Computed values

Crystal & Space group & Functional & Result & observed \\
\hline
tetragonal SnZnMgO4 & P4122 & HSE06 & calculated E_g^dir 4.22 eV & - \\
trigonal SnGe3O8 & P3221 & HSE06 & calculated E_g^dir 4.68 eV & - \\
HgCdTe2 & R3m & HSEsol & calculated E_g^dir 0.54 eV; calculated band-gap energy (incl. SOC) 0.24 eV; ρ_calc 6.95 g/cm3; energy relative to the most stable decomposition products 3 meV atom⁻¹ & - \\
Sb2P3Te9 & P21/c & HSE06 & calculated E_g^dir 1.21 eV & - \\
ZnInCl3 & P1 & HSE06 & calculated E_g^dir 4.15 eV; calculated band-gap energy (incl. SOC) 4.06 eV & - \\
tetragonal caesium perrhenate & I41/amd & HSE06 & calculated E_g^dir 5.89 eV & - \\
tetragonal dimercury difluoride (HgF) & I4/mmm & HSE06 & calculated E_g^dir 3.67 eV & - \\
tetragonal Ga2SiTe & I-42d & r²SCANh & calculated E_g^dir 1.66 eV; calculated band-gap energy (incl. SOC) 1.37 eV; ρ_calc 4.77 g/cm3; energy relative to the most stable decomposition products 22 meV atom⁻¹ & - \\
Na4SnO4 & P-1 & PBE0 & calculated E_g^dir 4.52 eV; ρ_calc 3.39 g/cm3; energy relative to the most stable decomposition products 4 meV atom⁻¹ & - \\
monoclinic GaNaP & C2/m & HSE06 & calculated E_g^dir 1.42 eV & - \\
hexagonal GaInO3 & - & B3LYP & calculated E_g^dir 3.58 eV; calculated band-gap energy (incl. SOC) 3.38 eV; ρ_calc 6.55 g/cm3; energy relative to the most stable decomposition products 29 meV atom⁻¹ & GaInO3 (β-Ga2O3 type, C2/m): band gap = 3.3 eV (approximate) \\
spinel MgY2Te4 & - & HSE06 & calculated E_g^dir 1.30 eV & - \\